r2SCAN+rVV10 on rev-vdW-DF2 geometries predicts that an ordered monolayer of the amine C12H27N (R-NH2 → RNH2*, R = dodecyl) on bare AlN(10-10) (2.59 molecules per nm², 2 per cell) (remark: this kind of calculation missed its lab check; such changes were mostly too negative; protons moved, so the layer isn't quite the equation's product) has a change in work function on coating (the step in the vacuum level, with no band bending) of -0.91 eV. rev-vdW-DF2 predicts that an ordered monolayer of the phosphonic acid C7H9O3P (R-PO(OH)2 → RPO3H* + ½ H2, R = benzyl) on adsorbate-free Pt(111) surface (coverage 5 molecules nm⁻², 2 per surface cell) (remark: this kind of calculation missed its lab check; such changes were mostly too negative) has a change in work function on coating of -1.92 eV. optB88-vdW on rev-vdW-DF2 geometries predicts that an ordered monolayer of the thiol C11H25NS (R-SH → RS* + H*, R = 11-aminoundecyl, H* on a surface anion) on pristine (110) surface of rutile SnO2 (coverage 2.33 molecules nm⁻², 1 per surface cell) (remark: this kind of calculation missed its lab check; sensitive to the slab's thickness; such changes were mostly too negative) has a change in work function on coating (the step in the vacuum level, with no band bending) of -1.83 eV. r2SCAN+rVV10 on rev-vdW-DF2 geometries predicts that an ordered monolayer of the sulfonic acid C18H38O3S (R-SO3H → RSO3* + ½ H2, R = octadecyl) on adsorbate-free Ta(110) surface (coverage 3.72 molecules nm⁻², 2 per surface cell) (remark: this kind of calculation missed its lab check; such changes were mostly too negative) has a change in work function on coating of -2.94 eV. r2SCAN+rVV10 on rev-vdW-DF2 geometries gives an ordered monolayer of the thiol C10H5F17S (R-SH → RS* + H*, R = 1H,1H,2H,2H-perfluorodecyl, H* on a surface anion) on bare (10-10)-oriented GaN surface (coverage 2.43 molecules nm⁻², 2 per surface cell) (remark: this kind of calculation missed its lab check; such changes were mostly too negative) a change in work function on coating (the step in the vacuum level, with no band bending) of 0.26 eV. r2SCAN+rVV10 on rev-vdW-DF2 geometries gives an ordered monolayer of the carboxylic acid C12H24O3 (R-COOH → RCOO* + ½ H2, R = 11-hydroxyundecyl) on adsorbate-free Ir(111) surface (coverage 4.49 molecules nm⁻², 2 per surface cell) (remark: this kind of calculation missed its lab check; such changes were mostly too negative) a change in work function on coating of -2.33 eV. r2SCAN+rVV10 on rev-vdW-DF2 geometries gives an ordered monolayer of the carboxylic acid C9H18O2 (R-COOH → RCOO* + H*, R = octyl, H* on a surface anion) on bare rutile GeO2(110) (3.74 molecules per nm², 2 per cell) (remark: this kind of calculation missed its lab check; sensitive to the slab's thickness; such changes were mostly too negative) a change in work function on coating (the step in the vacuum level, with no band bending) of -2.57 eV. rev-vdW-DF2 predicts that an ordered monolayer of C6H6O (R-OH → RO* + H*, R = phenyl, H* on a surface anion) on bare wurtzite ZnO(10-10) (2.39 molecules per nm², 2 per cell) (remark: this kind of calculation missed its lab check; such changes were mostly too negative) has a change in work function on coating (the step in the vacuum level, with no band bending) of -0.58 eV.